Computed values

Crystal; System; Method; Remark; Result
amorphous 52.6MgO–33.1SiO2–8Al2O3–6.3Ta2O5 (mol%); -; HSE06; a learned potential made the glass; calculated electronic gap counting tail states 5.382 eV
amorphous InGaZnO4; interstitial C; HSE06; "this method missed its lab check; a learned potential made the glass; only 2 of 6 sites gave a value"; "SD of vertical charge transition level from E_VBM across defect sites (q: 0 → +1) 0.27 eV; SD of vertical charge transition level from E_VBM across defect sites (q: -1 → 0) 0.15 eV"
a-Sn5Se95; -; r2SCAN+rVV10; "a learned potential made the glass; this method failed its lab check; its conductivities tend to be low"; "vibrational thermal conductivity at 100 K in the Allen–Feldman model 0.120 W/(m K); vibrational thermal conductivity at 150 K in the Allen–Feldman model 0.125 W/(m K); vibrational thermal conductivity at 200 K in the Allen–Feldman model 0.128 W/(m K); vibrational thermal conductivity at 250 K in the Allen–Feldman model 0.129 W/(m K); vibrational thermal conductivity at 400 K in the Allen–Feldman model 0.130 W/(m K); vibrational thermal conductivity at 500 K in the Allen–Feldman model 0.130 W/(m K)"
amorphous 83HfO2–17ZrO2 (mol%); -; r2SCAN+rVV10; a learned potential made the glass; mass density 8.78 g/cm^3
amorphous 70.1SiO2–20.1B2O3–9.7P2O5 (mol%); -; r2SCAN+rVV10; a learned potential made the glass; "constant-volume specific heat (harmonic approximation, 100 K) 0.277 J/g·K; constant-volume specific heat (harmonic approximation, 150 K) 0.426 J/g·K; constant-volume specific heat (harmonic approximation, 200 K) 0.555 J/g·K; constant-volume specific heat (harmonic approximation, 250 K) 0.666 J/g·K; constant-volume specific heat (harmonic approximation, 300 K) 0.762 J/g·K; constant-volume specific heat (harmonic approximation, 400 K) 0.913 J/g·K"
a-As23Sn12Te65; -; r2SCAN with HSE06's shift; "a learned potential made the glass; this method failed a lab check: Tauc gap, between like materials"; calculated optical band gap Eg from the Tauc plot 0.384 eV
amorphous Ta47Lu27Hf26 oxide; -; r2SCAN+rVV10; "a learned potential made the glass; this method failed its lab check; its conductivities tend to be low"; "vibrational thermal conductivity at 100 K in the Allen–Feldman model 0.362 W/(m K); vibrational thermal conductivity at 150 K in the Allen–Feldman model 0.489 W/(m K); vibrational thermal conductivity at 200 K in the Allen–Feldman model 0.586 W/(m K); vibrational thermal conductivity at 250 K in the Allen–Feldman model 0.658 W/(m K); vibrational thermal conductivity at 400 K in the Allen–Feldman model 0.779 W/(m K); vibrational thermal conductivity at 500 K in the Allen–Feldman model 0.817 W/(m K)"
amorphous 37.9Al2O3–55.2HfO2–6.9SrO (mol%); -; r2SCAN+rVV10; a learned potential made the glass; "constant-volume specific heat (harmonic approximation, 100 K) 0.145 J/g·K; constant-volume specific heat (harmonic approximation, 150 K) 0.229 J/g·K; constant-volume specific heat (harmonic approximation, 200 K) 0.300 J/g·K; constant-volume specific heat (harmonic approximation, 250 K) 0.356 J/g·K; constant-volume specific heat (harmonic approximation, 300 K) 0.399 J/g·K; constant-volume specific heat (harmonic approximation, 400 K) 0.456 J/g·K"